compound & space group & theory & elastic modulus c$_{11}$ [GPa] & elastic modulus c$_{12}$ [GPa] & elastic modulus c$_{13}$ [GPa] & elastic modulus c$_{22}$ [GPa] & elastic modulus c$_{23}$ [GPa] & elastic modulus c$_{33}$ [GPa] \\
\hline
orthorhombic Sc$_4$RuRh$_3$ & Pmmm, orthorhombic & r²SCAN & 266 & 93.3 & 94.2 & 239 & 123 & 239 \\